DFT results

α-cristobalite SiO2(101) surface with a single-silanol density of 4.9 nm⁻², reaction O-SiMe3* + ZrCl4 → O-ZrCl3* + SiMe3Cl (inhibitor's displacement; following O-H* + SiMe3(NMe2) → O-SiMe3* + HNMe2; the grafted Si is bonded to one O of the surface), slab model with a 1.63 nm² lateral cell / transition-state theory on HSE06-D3(BJ)//r²SCAN+rVV10 (remark: not checked against measurements; a higher saddle may lie on the way) / log10 of the rate constant in s⁻¹ from the adsorbed state at 400 °C: -3.3
amorphous form of InGaZnO4, O atom (bonded to 1 In, 1 Ga and 1 Zn; 3.69 Å from the defect) at an O vacancy holding two H (charge +2; as one H on metal and a hydroxyl; the missing O was bonded to 3 In and 1 Zn; nearest metals Zn at 1.7 Å, In at 2.2 Å, In at 2.3 Å, In at 2.5 Å and Zn at 3.0 Å) / r²SCAN (remark: not checked against measurements; a learned potential made the glass; without the cell's charged background, about 0.2 eV higher per unit of positive charge; with the core hole its sign may differ) / O 1s XPS binding energy shift (initial-state approximation) referenced to the mean of all O sites in the defect-free film: 0.26 eV / initial-state O 1s core-level shift (CLS) from the same atom's binding energy in the pristine structure: 0.08 eV